rev-vdW-DF2 gives AlBNAs in R3m a Debye temperature from elastic constants of 704.7 K. PBEsol predicts that TaMoN2 in P-6m2 has a Debye temperature from elastic constants of 614.1 K. LDA gives fcc Ir in Fm-3m a Debye temperature from elastic constants of 455.7 K. When it is measured, the Debye temperature is 429.62 K (cubic, 0 K, from elastic constants). PBEsol predicts that L10 PdAu (remark: doubtful) has a Debye temperature from elastic constants of 239.5 K.